DFT results

Task: estimate the r²SCAN+D3(BJ) result for YZr3 (space group Pmm2).
Answer: V/N 24.9 A^3/atom

Q: What does GGA-PBEsol give for La3AuS6 (space group #2) (-3.6% biaxial strain parallel to (001))?
A: The strain-induced change in total energy is 20.34 meV/atom and the average in-plane stress (σxx + σyy)/2 (tensile > 0) is -3.673 GPa.

Q: What does GFN1-xTB (tight binding) give for Ga3AlPAs3 (space group Amm2) (-0.75% biaxial strain in the (001) plane)?
A: The softest optical mode frequency at q = 0 (negative if unstable) is 45.28 cm⁻¹.

Task: estimate the r²SCAN+rVV10 result for LuCoPO (space group P4/nmm) (+0.75% biaxial strain in the (001) plane).
Answer: V/N 13.7 A^3/atom

Task: estimate the r²SCAN result for BaLa2SnO6 (space group #146) (+1.5% uniaxial strain parallel to [0001]).
Answer: lattice parameter a 6.080 Å, length of lattice vector c 15.96 Å, density 6.139 g cm⁻³, average distance from each atom to its closest neighbor 2.206 Å, shortest O–neighbor distance in the first coordination shell 2.094 Å and first-shell O bond distance (max.) 2.536 Å

Task: estimate the GGA-PBEsol result for LaCu2Zn2 (space group #139) ((110) plane strained biaxially by +3%, remaining dimensions unchanged).
Answer: softest optical mode frequency at q = 0 (negative if unstable) 84.83 cm⁻¹

Q: What does r²SCAN give for W2IrCu (space group #139)?
A: The V/N is 14.4 A^3/atom.

Q: What does MACE-MPA-0 (machine-learned potential) give for MgScRh (space group #189) (remark: without LO-TO splitting)?
A: The highest Γ-point phonon frequency is 324 cm⁻¹.

Task: estimate the optB86b-vdW result for Ti2NbCu (space group #225).
Answer: heat of formation 0.00 eV/atom

Task: estimate the GGA-PBEsol result for Rb2KTlCl4 (space group P2/m) (remark: without LO-TO splitting).
Answer: highest Γ-point phonon frequency 152 cm⁻¹

Q: What does r²SCAN give for HfPt2Ni (space group #123) (remark: without LO-TO splitting)?
A: The highest Γ-point phonon frequency is 188 cm⁻¹.

Q: What does WC give for Ti2N (space group #166) (using the Mo2N cell parameters)?
A: The near-Fermi-level density of states (DOS, window half-width ≈ 0.2 eV) is 0.954 states/eV per atom and the mean carrier speed at the Fermi energy is 2.569 10⁵ m/s.

Q: What does optB88-vdW give for TaNb2Mo2Rh (space group #107) (at a pressure of 16 GPa)?
A: The near-Fermi-level density of states (DOS, window half-width ≈ 0.4 eV) is 0.665 states/eV per atom.

Q: What does LAK give for LaAu2Zn2B (space group P4/mmm)?
A: The V/N is 19.0 A^3/atom.

Task: estimate the MACE-MPA-0 (machine-learned potential) result for Sr2Ag2AsPO8 (space group #38).
Answer: heat of formation -2.05 eV/atom

Q: What does r²SCAN+D3(BJ)-ATM give for RhPt5 (space group #10)?
A: The near-Fermi-level density of states (DOS, window half-width ≈ 0.4 eV) is 1.499 states/eV per atom.

Q: What does HSE give for FrInTe2 (space group P63/mmc) (on the lattice of FrLuTe2)?
A: The theoretical band gap is 1.04 eV.

Q: What does r²SCAN+rVV10 give for V4Ni (space group #12)?
A: The near-Fermi-level density of states (DOS, window half-width ≈ 0.2 eV) is 1.026 states/eV per atom.

Q: What does LDA (VWN) give for MoHf2S6 (space group #148)?
A: The net spin moment is 0.18 μB per atom.

Q: What does PET-MAD-S 1.6 (machine-learned potential) give for Ti2VC2Si (space group P-6m2)?
A: The Voigt–Reuss–Hill shear modulus is 116.3 GPa, the VRH Young's modulus is 287.5 GPa, the c11 is 318.2 GPa, the c12 is 96.25 GPa, the c13 is 137.3 GPa and the c33 is 256.9 GPa.

Q: What does LDA give for BaPtO3 (space group #63)?
A: The V/N is 13.1 A^3/atom.

Task: estimate the r²SCAN result for KNa2Hg3SbP (space group #160) (using the KNa2Au3SbP cell parameters).
Answer: softest optical mode frequency at q = 0 (negative if unstable) -95.39 cm⁻¹

Q: What does vdW-DF-cx give for HfZr5Rh4Cu2 (space group #107)?
A: The near-Fermi-level density of states (DOS, window half-width ≈ 0.4 eV) is 0.860 states/eV per atom.

Q: What does HSE give for Na4RaP2 (space group #166) (-3% uniaxial strain parallel to [1-100])?
A: The theoretical minimum direct energy gap is 1.306 eV, the strain-induced change in total energy is 4.536 meV/atom and the applied uniaxial stress (σ > 0 for tension) is -1.894 GPa.